First-principles data

rev-vdW-DF2//r2SCAN+rVV10 run on H-covered Si(001)-2×1, strained by −1.5% in its plane, neutral Ge atom on Si's site, 2.29 nm² cell (remark: r2SCAN+rVV10 missed its lab check) finished: E(layer 6) − E(layer 9) = 0.00 eV
HSE06-D3(BJ)//r2SCAN+rVV10 run on H-terminated Si(001)-(2×1) under −1.5% in-plane strain, neutral P atom on Si's site, 2.29 nm² surface cell (remark: r2SCAN+rVV10 missed its lab check; its electronic state is in doubt) finished: E(layer 6) − E(layer 9) = 0.01 eV, segregation energy from the ninth atomic layer to the top atomic layer, with that site's H gone to the gas as ½ H2 (negative if favourable) = -0.72 eV